Calculated properties

According to r2SCAN+rVV10, the etch step *Ga + *OH + HF(g) + HF(g) → *Ga-F + HF(g) + H2O(g) (HF turning OH into H2O, with a second HF as the proton's relay) on GaN(10-10), with one OH on each top Ga and one H on each top N (0.99 nm² cell) has a Ga–F distance of the newly created bond at the product geometry of 1.80 angstrom.